{"compound": "S-decorated O vacancy near the interface of amorphous SiO2 on amorphous InGaZnO4", "system": "a-InGaZnO4 side of interface 1, d = 1.3 Å", "method": "HSE06", "remark": "one site in one model; includes a wider rearrangement of the stack; not checked against measurements", "binding energy (positive if bound) relative to a free S atom (charge +1 before and after) [eV]": 3.09}
{"compound": "S-decorated O vacancy near the interface of amorphous Al2O3 on amorphous InGaZnO4", "system": "a-Al2O3 side of interface 1, d = 5.1 Å", "method": "HSE06", "remark": "one site in one model; a nearby site is lower; a lower state of another sort isn't counted; a lower structure may be missing; not checked against measurements", "binding energy (positive if bound) relative to a free S atom (charge +2 before and after) [eV]": 1.95, "binding energy (positive if bound) relative to a free S atom (Fermi level at the CBM of amorphous InGaZnO4) [eV]": 3.36}